{"compound": "Bi2Sb2SeSTe4", "space_group": "Cm", "method": "r²SCAN+rVV10", "hole eff. mass (directional harmonic avg.) [mₑ]": 0.417}
{"compound": "SrCaScVO6", "space_group": "I-4", "method": "PW91", "remark": "doubtful", "hole eff. mass (directional harmonic avg.) [mₑ]": 2.146}
{"compound": "monoclinic Hf₃Si₃N₈", "space_group": "Pm, monoclinic", "method": "DFT-PBEsol", "remark": "doubtful", "hole eff. mass (directional harmonic avg.) [mₑ]": 1.429}
{"compound": "rhombohedral CdMg₃S₃Se", "space_group": "R3m, rhombohedral", "method": "r²SCAN+rVV10", "hole eff. mass (directional harmonic avg.) [mₑ]": 0.624}
{"compound": "SnGeS4", "space_group": "P2/m", "method": "DFT-r2SCAN", "hole eff. mass (directional harmonic avg.) [mₑ]": 1.032}
{"compound": "monoclinic HfSnGeSiO₈", "space_group": "C2, monoclinic", "method": "DFT-r2SCAN", "remark": "doubtful", "hole eff. mass (directional harmonic avg.) [mₑ]": 5.834}
{"compound": "2H-WTe₂", "space_group": "P6₃/mmc, hexagonal", "system": "free-standing 2D crystal, 3 layers", "method": "r²SCAN+rVV10", "hole eff. mass (directional harmonic avg.) [mₑ]": 0.385}
{"compound": "cubic Cs₂CaHgF₆", "space_group": "Fm-3m, cubic", "method": "DFT-PBE", "hole eff. mass (directional harmonic avg.) [mₑ]": 1.716, "isotropic shear modulus μ (Hill approximation) [GPa]": 18.75, "E_Hill [GPa]": 49.83, "largest normal-mode wavenumber at the simulation cell's Brillouin-zone center [1/cm]": 427.5, "mixing energy relative to CsHgF₃ and CsCaF₃ in the Pm-3m structure [meV per atom]": 1.873}
{"compound": "trigonal KRb₂AgCr₂O₈", "space_group": "P-3m1, trigonal", "method": "PBE+U", "remark": "doubtful", "hole eff. mass (directional harmonic avg.) [mₑ]": 5.345}
{"compound": "rhombohedral BiSbSeTe₂", "space_group": "R3m, rhombohedral", "system": "free-standing 2D crystal, 1 layer", "method": "r²SCAN+D3(BJ)", "remark": "doubtful: differences from other cells or methods may come from unequal k-meshes, smearings or other settings", "hole eff. mass (directional harmonic avg.) [mₑ]": 0.302}
{"compound": "3R-MoS₂", "space_group": "R3m, rhombohedral", "system": "free-standing 2D crystal, 2 layers", "method": "PBE+D3(BJ)", "hole eff. mass (directional harmonic avg.) [mₑ]": 0.981}
{"compound": "monoclinic AlIn₃GaP₃As₂", "space_group": "Pm, monoclinic", "method": "DFT-PBE", "remark": "doubtful: the gap is so narrow that the bands may be inverted", "hole eff. mass (directional harmonic avg.) [mₑ]": 0.144}
{"compound": "orthorhombic NaBiSSe", "space_group": "Pmn2₁, orthorhombic", "method": "DFT-PBEsol", "remark": "doubtful", "hole eff. mass (directional harmonic avg.) [mₑ]": 1.659}
{"compound": "triclinic Zn₄Se₃Te", "space_group": "P1, triclinic", "method": "TASK", "hole eff. mass (directional harmonic avg.) [mₑ]": 0.372}
{"compound": "WMo3O12", "space_group": "Cm", "system": "sheet, 1 layer", "method": "DFT (LDA)", "hole eff. mass (directional harmonic avg.) [mₑ]": 1.165}
{"compound": "cubic SnPbZr₆O₈F₁₂", "space_group": "F-43m, cubic", "method": "DFT-PBEsol", "hole eff. mass (directional harmonic avg.) [mₑ]": 0.858, "mixing energy relative to PbZr₃O₄F₆ and SnZr₃O₄F₆ in the Fm-3m structure [meV per atom]": -0.118}
{"compound": "monoclinic YScTaNbO₈", "space_group": "P2, monoclinic", "method": "r²SCAN+D3(BJ)-ATM", "remark": "doubtful", "hole eff. mass (directional harmonic avg.) [mₑ]": 2.208}
{"compound": "CdNi2Br6", "space_group": "C2/m", "method": "DFT (LDA)", "hole eff. mass (directional harmonic avg.) [mₑ]": 1.396, "highest spin magnetic moment among all atomic sites [μB]": 1.329}
{"compound": "monoclinic Sn₂Ge₂SeS₂Te", "space_group": "Pm, monoclinic", "method": "DFT-PBEsol", "hole eff. mass (directional harmonic avg.) [mₑ]": 0.393}
{"compound": "cubic MgZnSc₄S₈", "space_group": "F-43m, cubic", "method": "DFT-r2SCAN", "hole eff. mass (directional harmonic avg.) [mₑ]": 0.530, "mixing energy relative to MgSc₂S₄ and ZnSc₂S₄ in the Fd-3m structure [meV per atom]": 1.878}
{"compound": "delafossite AgInO2", "space_group": "R-3m", "method": "revPBE+D3(BJ)", "remark": "doubtful", "hole eff. mass (directional harmonic avg.) [mₑ]": 0.861}
{"compound": "triclinic Al₄In₂WO₁₂", "space_group": "P1, triclinic", "method": "DFT-r2SCAN", "hole eff. mass (directional harmonic avg.) [mₑ]": 1.565, "mixing energy relative to Al₆WO₁₂ and In₆WO₁₂ in the R-3 structure [meV per atom]": 40.77}
{"compound": "BaSrHfTiO6", "space_group": "Pmm2", "method": "DFT-PBEsol", "remark": "doubtful", "hole eff. mass (directional harmonic avg.) [mₑ]": 1.264}
{"compound": "trigonal Cs₃Sn₂PbBr₉", "space_group": "P-3m1, trigonal", "method": "DFT-PBE", "hole eff. mass (directional harmonic avg.) [mₑ]": 0.105, "largest normal-mode wavenumber at the simulation cell's Brillouin-zone center [1/cm]": 156.2, "mixing energy relative to CsPbBr₃ and CsSnBr₃ in the Pm-3m structure [meV per atom]": 0.689}
{"compound": "orthorhombic Ag₃NbTe₂S₂", "space_group": "Cmm2, orthorhombic", "method": "DFT-PBE", "hole eff. mass (directional harmonic avg.) [mₑ]": 0.557}
{"compound": "rhombohedral Sn₃GeI₈", "space_group": "R-3m, rhombohedral", "method": "rVV10", "hole eff. mass (directional harmonic avg.) [mₑ]": 0.807, "isotropic shear modulus μ (Hill approximation) [GPa]": 6.99, "E_Hill [GPa]": 18.44, "elastic stiffness c11 [GPa]": 29.24, "elastic stiffness c12 [GPa]": 12.39, "elastic stiffness c13 [GPa]": 11.26}
{"compound": "monoclinic HfS₃", "space_group": "P2₁/m, monoclinic", "method": "GLLB-SC", "hole eff. mass (directional harmonic avg.) [mₑ]": 0.712}
{"compound": "gamma-GaSe", "space_group": "R3m", "experiment": "GaSe (phase not stated): hole mass 0.5 m_e (density-of-states, approximate value, p-type, Hall constant)", "method": "PBE+D3(BJ)", "hole eff. mass (directional harmonic avg.) [mₑ]": 0.205}
{"compound": "cubic KRbHfCl₆", "space_group": "F-43m, cubic", "method": "DFT-PBE", "remark": "doubtful", "hole eff. mass (directional harmonic avg.) [mₑ]": 1.820}
{"compound": "tetragonal ScInN₂", "space_group": "P4/mmm, tetragonal", "method": "DFT-r2SCAN", "remark": "doubtful", "hole eff. mass (directional harmonic avg.) [mₑ]": 0.531}
{"compound": "Ge3Sn3N8", "space_group": "Pm", "method": "vdW-DF-C09", "remark": "doubtful", "hole eff. mass (directional harmonic avg.) [mₑ]": 0.793}
{"compound": "GeSi5", "space_group": "P21/m", "method": "DFT-PBEsol", "hole eff. mass (directional harmonic avg.) [mₑ]": 0.200}